## bare NiSi(010), in the setting Pnma, whose b is the shortest axis, surface Si atom (bonded to 4 Ni and Si, and to Si of the adsorbate; 0.2 Å above the adsorbate-free surface's top heavy atom) beside reacted SiMe3Cl (split into C3H9Si (on Si) and Cl (on Si)), coverage 0.89 per nm²
r²SCAN+rVV10 results
remark: the thin slab distorts; the surface is metastable, as it has a lower form; other products may be lower
d_min(Si–Ni): 2.28 angstrom
d_max(Si–Ni): 2.47 angstrom
internuclear distance of the silicon-silicon bond: 2.48 angstrom
surface–adsorbate Si–Si bond distance: 2.37 angstrom